When LuSc3B8 (P6/mmm, No. 191) is calculated with r2SCAN, the calculated density is 5.312 g/cm^3, the average nearest-neighbor distance is 2.055 Å, the cell parameter a is 6.330 Å, the length of lattice vector c is 3.571 Å, the avg. distance from Sc to its 12 NNs is 2.550 Å and the avg. distance from Lu to its 12 NNs is 2.570 Å.
When Mg4STeSe2 (Amm2, No. 38) is calculated with HSE06, the calculated density is 3.176 g/cm^3, the average nearest-neighbor distance is 2.545 Å, the cell parameter a is 4.245 Å, the unit-cell parameter b is 8.513 Å, the length of lattice vector c is 12.00 Å and the avg. distance from Te to its 4 NNs is 2.722 Å.
We ran r2SCAN on WRu3 (P63/mmc, No. 194) and found that its calculated density is 14.40 g/cm^3, its average nearest-neighbor distance is 2.683 Å, its cell parameter a is 5.468 Å, its length of lattice vector c is 4.339 Å and its average W-site bond length (12 nearest neighbors) is 2.709 Å.
We ran r2SCAN on CO2 (Cc) and found that its calculated density is 3.108 g/cm^3, its average nearest-neighbor distance is 1.382 Å, its cell parameter a is 4.044 Å, its unit-cell parameter b is 6.935 Å, its length of lattice vector c is 6.710 Å and its conventional unit cell angle β is 91.54 °. Experimentally, CO2 (solid, Pa-3) has a density of 1.563 g/cm³ (dry ice).
We ran PBEsol on Ag2SiTe3 (P21/c, No. 14) and found that its calculated density is 6.218 g/cm^3, its average nearest-neighbor distance is 2.605 Å, its cell parameter a is 7.088 Å, its unit-cell parameter b is 7.264 Å, its length of lattice vector c is 14.64 Å and its conventional unit cell angle β is 117.4 °.
We ran HSE06 on MgInCl3 (Pm-3m) and found that its calculated density is 3.292 g/cm^3, its average nearest-neighbor distance is 2.699 Å, its cell parameter a is 4.984 Å and its average In-site bond length (12 nearest neighbors) is 3.525 Å.
We ran r2SCAN on RbCl2 (I4/mmm, No. 139) and found that its calculated density is 2.453 g/cm^3, its average nearest-neighbor distance is 2.727 Å, its cell parameter a is 4.525 Å, its length of lattice vector c is 20.68 Å and its average Rb-site bond length (9 nearest neighbors) is 3.524 Å.
We ran r2SCAN on Sc9Ni2Pd (Immm, No. 71) and found that its calculated density is 4.262 g/cm^3, its average nearest-neighbor distance is 2.705 Å, its cell parameter a is 4.851 Å, its unit-cell parameter b is 9.977 Å, its length of lattice vector c is 10.12 Å and its avg. distance from Ni to its 8 NNs is 2.781 Å.
When Zr2TiS2Se4 (P-3m1, No. 164) is calculated with r²SCAN+D3(BJ), the calculated density is 4.837 g/cm^3, the average nearest-neighbor distance is 2.604 Å, the cell parameter a is 3.669 Å, the length of lattice vector c is 17.97 Å and the average Zr-site bond length (6 nearest neighbors) is 2.666 Å.
When AgZr6Al (P4/mmm, No. 123) is calculated with PBEsol, the calculated density is 6.953 g/cm^3, the average nearest-neighbor distance is 3.050 Å, the cell parameter a is 4.335 Å, the length of lattice vector c is 8.669 Å and the average Ag-site bond length (12 nearest neighbors) is 3.079 Å.
We ran r2SCAN on BeZnSe2 (Pmc21, No. 26) and found that its calculated density is 4.854 g/cm^3, its average nearest-neighbor distance is 2.293 Å, its cell parameter a is 3.805 Å, its unit-cell parameter b is 6.639 Å, its length of lattice vector c is 6.293 Å and its minimum distance from Zn to any other atom is 2.433 Å.
We ran r2SCAN on MgGeN2 (I-42d) and found that its calculated density is 4.425 g/cm^3, its average nearest-neighbor distance is 1.923 Å, its cell parameter a is 4.676 Å, its length of lattice vector c is 8.577 Å and its average Mg-site bond length (4 nearest neighbors) is 2.081 Å. Experimentally, MgGeN2 (Pna21) has a density of 4.41 g/cm³ (X-ray density, X-ray powder diffraction).
When InGaV2O8 (C2/m) is calculated with r2SCAN, the calculated density is 4.601 g/cm^3, the average nearest-neighbor distance is 1.761 Å, the cell parameter a is 8.346 Å, the unit-cell parameter b is 5.646 Å, the length of lattice vector c is 6.347 Å and the conventional unit cell angle β is 90.03 °.
When TaCuSe2 (P63mc, No. 186) is calculated with r2SCAN, the calculated density is 8.954 g/cm^3, the average nearest-neighbor distance is 2.413 Å, the cell parameter a is 3.530 Å, the length of lattice vector c is 13.83 Å and the average Ta-site bond length (7 nearest neighbors) is 2.673 Å.
When LaAlCN2O2 (P3m1) is calculated with r2SCAN, the calculated density is 4.284 g/cm^3, the average nearest-neighbor distance is 1.683 Å, the cell parameter a is 3.616 Å, the length of lattice vector c is 8.143 Å and the average Al-site bond length (4 nearest neighbors) is 2.043 Å.
When TiPd (P4/mmm, No. 123) is calculated with PBEsol, the calculated density is 8.385 g/cm^3, the average nearest-neighbor distance is 2.726 Å, the cell parameter a is 3.320 Å, the length of lattice vector c is 2.772 Å and the average Ti-site bond length (14 nearest neighbors) is 2.902 Å.
When GeMoCSn (P-4m2) is calculated with r2SCAN, the calculated density is 6.525 g/cm^3, the average nearest-neighbor distance is 2.244 Å, the cell parameter a is 3.481 Å, the length of lattice vector c is 12.57 Å and the average Mo-site bond length (2 nearest neighbors) is 1.994 Å.
We ran r2SCAN on Hf2MoAg (P4/mmm, No. 123) and found that its calculated density is 12.28 g/cm^3, its average nearest-neighbor distance is 2.872 Å, its cell parameter a is 3.368 Å, its length of lattice vector c is 6.683 Å and its average Ag-site bond length (14 nearest neighbors) is 3.149 Å.
We ran PBEsol on PbI2 (Pnma) and found that its calculated density is 6.878 g/cm^3, its average nearest-neighbor distance is 3.155 Å, its cell parameter a is 8.600 Å, its unit-cell parameter b is 4.925 Å, its length of lattice vector c is 10.51 Å and its mean radius of the first coordination shell around the iodine site is 3.332 Å. As measured, PbI2 (P-3m1) has a density of 6.2 g/cm³ (300 K).
When Sn5S2Se3 (R-3m) is calculated with r2SCAN, the calculated density is 5.683 g/cm^3, the average nearest-neighbor distance is 2.960 Å, the cell parameter a is 4.198 Å, the length of lattice vector c is 51.37 Å and the average Sn-site bond length (6 nearest neighbors) is 2.968 Å.
When Fr2Li3I2Br3 (C2/m) is calculated with r2SCAN, the calculated density is 4.468 g/cm^3, the average nearest-neighbor distance is 2.836 Å, the cell parameter a is 16.44 Å, the unit-cell parameter b is 4.655 Å, the length of lattice vector c is 10.38 Å and the conventional unit cell angle β is 116.0 °.
When Ca2Pt3Si (R-3m) is calculated with r2SCAN, the calculated density is 10.71 g/cm^3, the average nearest-neighbor distance is 2.700 Å, the cell parameter a is 5.571 Å, the length of lattice vector c is 12.00 Å and the average Pt-site bond length (12 nearest neighbors) is 2.906 Å.
When Pb9Te2Se (C2/m, No. 12) is calculated with r2SCAN, the calculated density is 9.319 g/cm^3, the average nearest-neighbor distance is 3.099 Å, the cell parameter a is 7.348 Å, the unit-cell parameter b is 12.46 Å, the length of lattice vector c is 8.838 Å and the conventional unit cell angle β is 104.5 °.
When Mg2Ge (P-62m) is calculated with r2SCAN, the calculated density is 3.397 g/cm^3, the average nearest-neighbor distance is 2.744 Å, the cell parameter a is 7.064 Å, the length of lattice vector c is 4.115 Å and the minimum distance from Mg to any other atom is 2.669 Å. Experimentally, Mg2Ge (antifluorite, Fm-3m) has a density of 3099 kg/m³, or 3.099 g/cm³.